crystal; symmetry; system; method; remark; result
polar orthorhombic (Pca21) Hf0.5Zr0.5O2 with Al on 6.25% of the cation sites and compensating vacancies on 1.56% of the O sites; -; clamped to the polar phase's (111) plane at -1% biaxial strain, in its own lowest orientation, one quasi-random Hf15Zr15Al2O63 cell; HSE06 on r²SCAN+rVV10 geometries; not checked against measurements; computed E_gap (counting any defect levels) 5.24 eV
Ni2Al3; P-3m1; randomly placed Ni vacancies, 6.0 per 100 lattice sites, or 15% of the Ni sites; LDA on PBEsol geometries; -; N(E_F) 0.30 states/(eV atom)
wurtzite AlN containing 16.7 at.% boron relative to total cations; -; (0001) film, equibiaxial strain -3%, one SQS realization (Al₄₀B₈N₄₈), single polarization domain; r²SCAN; "not checked against measurements; linear only in small strains"; "31 component of the piezoelectric stress tensor e -0.77 C m⁻²; 15 component of the piezoelectric stress tensor e -0.46 C m⁻²; e31,f -0.71 C m⁻²"
N₂O* on CH₂CHCH₂-precovered Ir(111), 2.9 CH₂CHCH₂ nm⁻²; -; supercell area of 1.03 nm²; rev-vdW-DF2; -; "net Bader charge of the adsorbate -0.79 e; change in work function due to adsorption 0.51 eV; maximum harmonic vibrational wavenumber of the adsorbate 1515 cm⁻¹"
a-Ga-Zn-O (cation ratio Ga:Zn = 1:5); -; "Zn atom (bonded to 4 O; 2.86 Å from the defect) at an O vacancy holding two H (charge 0; as two H on metals; the missing O was bonded to 2 Ga and 1 Zn; nearest metals Ga at 1.7 Å, Zn at 1.9 Å, Ga at 2.9 Å, Zn at 3.4 Å and Zn at 3.6 Å)"; r²SCAN; "not checked against measurements; a learned potential made the glass; includes a lasting rearrangement of the glass; with the core hole its sign may differ"; "initial-state contribution to the Zn 1s binding energy shift from the average over Zn atoms in the defect-free film -0.21 eV; change in the atom's initial-state Zn 1s binding energy on introducing the defect -0.02 eV"
the product complex of the gas-phase protolysis Ir(acac)(CO)2 + N2H4 → Ir(NH2NH)(CO)2 + Hacac; -; "singlet; Hacac: acetylacetone (enol), acac: acetylacetonate"; ωB97X-D3(BJ); -; "H–O separation for the bond created by the reaction 1.01 angstrom; Mayer bond order of the H–O bond formed in the reaction 0.85"
free-standing (0001) film of 4 cation layers cut from hexagonal (P-3m1) La2O3; -; 3.9 × 3.9 × 6.1 Å cell setting, 2×2 lateral supercell, uptake of 7 H₂O per 53 Å² of each surface; r²SCAN+rVV10; "not checked against measurements; the film left that phase as it relaxed, and what it became depends on the search; the phase may yet survive in DFT"; "mean Bader charge of surface H₂O species with no bonded cation neighbors -0.03 e; ⟨M–H₂O⟩ bond length for surface H₂O on 1 metal center 2.78 angstrom; average q_Bader of surface H₂O bound to 1 cation -0.05 e"
barium interstitial in hydrogenated silicon nitride glass (SiN:H), 20 at.% hydrogen; -; in the 0 charge state, mean over the most stable site of each cell; r²SCAN+rVV10 on r²SCAN geometries; "not checked against measurements; the glass is a bond-switching model"; "solution energy with bulk barium as the reference state -2.63 eV; solution energy relative to a free barium atom -4.83 eV"
first-order saddle point for formation of SiF₃ and HF from SiF₄ and atomic H via gas-phase abstraction; -; along the doublet reaction coordinate; ωB97X-D3(BJ); -; "breaking Si–F bond length 2.01 angstrom; Si-F Mayer bond order (breaking bond) 0.46; forming H–F bond length 1.17 angstrom; MBO of the forming H–F bond 0.47"
wurtzite GaN; -; S–H complex (S_N–Hᵢ), charge 0, Cs symmetry, local vibrational mode: the 3rd highest of 3; r²SCAN; -; "deuterium isotopic shift Δν in the harmonic approximation (D substituted for the defect H) -316.3 cm⁻¹; harmonic frequency ratio r = ω(H)/ω(D) for deuterium substitution of the defect's hydrogen 1.350"
the second transition state in the aqueous cleavage of the Si-Si bond of Si(OSiH3)(SiH3)2-SiH3 (a cluster model of silicon under its native oxide) by water; -; "3 further explicit waters, in pure water, associative path; at this point: Si-Si breaks"; ωB97M-V/SMD//B3LYP-D4; -; "Wiberg bond index (WBI) for the Si-Si bond to the departing group 0.10; IAO-derived charge of the silicon center 1.03 e; charge of the departing Si atom in the intrinsic atomic orbital basis -0.25 e"
free-standing (101) slab of tetragonal (P42/nmc) ZrO₂ with 3 cation layers; -; Miller indices referred to a 3.6 × 3.6 × 5.2 Å cell, 4 H₂O adsorbed per 45 Å² surface cell on each side; HSE06 on r²SCAN+rVV10 geometries; the same calculation in r2SCAN+rVV10 missed its lab check; "E_surf (mean of both faces, relative to the crystal and free H2O at 0 K) -0.19 J/m²; ΔE per adsorbed H₂O with respect to the clean film (negative when adsorption is favored) -0.949 eV"